At the r2SCAN+rVV10 level, the reaction MoCp2H2 → MoH(C5H5)2* + H* (MoCp2H2 = bis(cyclopentadienyl)dihydridomolybdenum) at a full inhibitor layer of aniline (bound by aniline → C6H6N* + ½ H2; 2.6 per nm²), less one molecule per cell, on bare molybdenum(110) (1.54 nm² cell) shows a shorter forming-or-breaking Mo-H distance at the TS of 1.89 Å, a longer active Mo-H distance in the transition state of 2.29 Å and a reacting Mo–Mo distance in the transition state of 2.74 Å.